w-GaN:Sc with Sc at 41.7% of cation sites, (0001) film at -1% biaxial strain, one quasi-random Ga28Sc20N48 cell by DFT (LDA) (remark: not checked against measurements) -> electromechanical coupling coefficient k_t² 9.5 %
w-Ga0.75Sc0.25N:Lu with Lu at 16.7% of cation sites, stress-free, one quasi-random Ga28Sc12Lu8N48 cell by DFT-HSE06 (remark: not checked against measurements) -> electromechanical coupling coefficient k_t² 16.8 %
w-Al0.83Sc0.17N:La with La at 2.08% of cation sites, stress-free, one quasi-random Al39Sc8LaN48 cell by DFT-PBEsol (remark: the same calculation in r2SCAN+rVV10 missed its lab check) -> electromechanical coupling coefficient k_t² 13.3 %
w-ZnO:Ca with Ca at 4.17% of cation sites, stress-free, one quasi-random Zn46Ca2O48 cell by DFT-r2SCAN (remark: not checked against measurements) -> electromechanical coupling coefficient k_t² 9.1 %
wurtzite GaN alloyed with Zn and Ti at 16.7% and 16.7% of the cation sites, respectively, (0001) film at +2% biaxial strain, one quasi-random Ga32Zn8Ti8N48 cell by DFT-PBEsol (remark: not checked against measurements) -> electromechanical coupling coefficient k_t² 5.3 %
wurtzite Al0.67Sc0.33N with Si on 12.5% of the cation sites and compensating vacancies on 4.17% of the cation sites, stress-free, one quasi-random Al24Sc16Si6N48 cell by DFT-HSE06 (remark: the same calculation in r2SCAN+rVV10 missed its lab check) -> electromechanical coupling coefficient k_t² 16.0 %
wurtzite AlN alloyed with Li and P at 16.7% and 16.7% of the cation sites, respectively, stress-free, one quasi-random Al32Li8P8N48 cell by DFT (LDA) (remark: the same calculation in r2SCAN+rVV10 missed its lab check; the gap is narrow, which makes responses unsure) -> electromechanical coupling coefficient k_t² 13.6 %
wurtzite AlN with 8.33% In on the cation sublattice, the In atoms filling neighboring basal planes in turn, stress-free, Al44In4N48 cell by DFT-HSE06 (remark: the same calculation in r2SCAN+rVV10 missed its lab check) -> electromechanical coupling coefficient k_t² 6.2 %
B4-type AlN with 16.7% of its cation sites occupied by Sc, columnar dopant ordering along the c axis, stress-free, Al40Sc8N48 cell by r2SCAN+rVV10 (remark: this method missed its lab check) -> electromechanical coupling coefficient k_t² 12.1 %
wurtzite AlN with In on 8.33% of the cation sites and Y on 8.33% of the cation sites, stress-free, one quasi-random Al40In4Y4N48 cell by r2SCAN+rVV10 (remark: this method missed its lab check) -> electromechanical coupling coefficient k_t² 7.4 %
w-AlN:Sc with Sc at 8.33% of cation sites, (0001) film at +2% biaxial strain, one quasi-random Al44Sc4N48 cell by DFT (LDA) (remark: the same calculation in r2SCAN+rVV10 missed its lab check) -> electromechanical coupling coefficient k_t² 19.1 %
wurtzite GaN with Be on 2.08% of the cation sites and O on 2.08% of the anion sites, stress-free, one quasi-random Ga47BeN47O cell by DFT-HSE06 (remark: not checked against measurements) -> electromechanical coupling coefficient k_t² 1.7 %